{"formula": "monoclinic titanium trisulfide", "sg": "P2_1/m, no. 11", "case": "Te substitutional on S (site 2 of 3), 1/24 substitution", "xc": "HSE06+D3(BJ)", "calculated maximum bandgap in the neighbourhood of the Fermi energy [eV]": 1.116, "calculated gap between the highest occupied and lowest unoccupied levels [eV]": 1.116, "experimental value": "undoped TiS3 (P21/m): band gap = 1.3 eV"}
{"formula": "Ag9ZnIn2", "sg": "P4/mmm", "case": "neutral In-on-Ag antisite (site 3 of 4), 24-atom cell", "xc": "hybrid DFT (HSE06)", "electronic DOS in a window of about ±0.4 eV centered on the Fermi energy [states/eV per atom]": 0.237}
{"formula": "hexagonal Nb2PdAl3", "sg": "P6_3/mmc, no. 194", "case": "(10-10) face, 4.5 Å thick film", "xc": "vdW-DF-C09", "E_vac − E_F [eV]": 3.9}
{"formula": "Cd2SiO4", "sg": "Fddd", "case": "neutral Si vacancy, 28-atom cell", "xc": "rMS-RPBEl", "calculated gap between the highest occupied and lowest unoccupied levels [eV]": 0.237}